r2SCAN+rVV10 gives glassy indium silicon germanium oxide (Si/(In+Si+Ge) = 0.17, Ge/(In+Si+Ge) = 0.06) (remark: a learned potential made the glass) a mass per unit volume of 6.011 g/cm^3, a modulus of elasticity of 94.2 GPa, an average cation CN of 5.28, an average distance between bonded atoms of 2.070 Å and a ΔE_form of -2.01 eV atom⁻¹.